Simulation summary

According to r²SCAN, Cu₈SiGe (P4/m, No. 83) has an atomic volume of 12 Å3/atom.
At the mBEEF level, WAl (Fd3̄m, No. 227) shows an atomic volume of 15 Å3/atom.
At the r²SCAN level, Pb2MgGeSe2S2 (C2) shows an atomic volume of 24 Å3/atom.
At the HISS level, FrAgSnCl₄F₂ (C2, No. 5) shows an atomic volume of 30 Å3/atom.
At the r²SCAN level, Nb₄PdPt₃Ge₄ (Pm, No. 6) shows an atomic volume of 16 Å3/atom.
According to PBEsol, PtF3 (P321) has an atomic volume of 16 Å3/atom.
According to PBEsol, AgSnCl3 (R-3) has an atomic volume of 26 Å3/atom.
According to PBEsol, Zr2Ni4ZnAl (P-3m1) has an atomic volume of 14 Å3/atom.